Calculated properties

Sr2VMoO6 (Fm-3m) | DFT-r2SCAN | optical transmission window width above the lowest-energy plasmon: 1.66 eV | C*: 79 | L*: 52 | a*: 71 | yellowness (b*): 36 | lowest principal plasma energy: 0.04 eV
rhombohedral In3SeS3 (No. 160) | r2SCAN+rVV10 | optical transmission window width above the lowest-energy plasmon: 0.90 eV | energy width of the hyperbolic regime: 0.97 eV | C*: 12 | L*: 52 | a*: 3 | yellowness (b*): -11
monoclinic Zr3CrSc3MgN8 (No. 10) | DFT-r2SCAN | optical transmission window width above the lowest-energy plasmon: 0.00 eV | energy width of the hyperbolic regime: 0.23 eV | C*: 12 | L*: 50 | a*: -3 | yellowness (b*): -11
tetragonal GaMgLi2 (No. 129) | DFT-r2SCAN | optical transmission window width above the lowest-energy plasmon: 0.00 eV | energy width of the hyperbolic regime: 0.00 eV | C*: 26 | L*: 73 | a*: -13 | yellowness (b*): -22
cubic Ni7Sr8H24 (No. 221) | DFT-r2SCAN | optical transmission window width above the lowest-energy plasmon: 0.00 eV | energy width of the hyperbolic regime: 0.00 eV | C*: 20 | L*: 43 | a*: 19 | yellowness (b*): -5
tetragonal BiY4CaSe4 (No. 87) | r2SCAN+rVV10 | optical transmission window width above the lowest-energy plasmon: 0.33 eV | energy width of the hyperbolic regime: 0.00 eV | C*: 21 | L*: 45 | a*: -8 | yellowness (b*): -20
monoclinic Ac4SbS3 (No. 12) | DFT-r2SCAN | optical transmission window width above the lowest-energy plasmon: 0.00 eV | energy width of the hyperbolic regime: 0.00 eV | C*: 16 | L*: 42 | a*: 10 | yellowness (b*): -12
Li4ScTi3O8 (P-4m2) | DFT-r2SCAN | optical transmission window width above the lowest-energy plasmon: 2.47 eV | energy width of the hyperbolic regime: 0.67 eV | C*: 30 | L*: 51 | a*: 28 | yellowness (b*): 11